Computed values

According to r2SCAN+SOC, the neutral Vac_{W} defect (site 2 of 6) in HfTiW14 in Cmmm, orthorhombic (32-atom supercell) has an electronic DOS in a window of about ±0.4 eV centered on the Fermi energy of 0.568 states/eV per atom.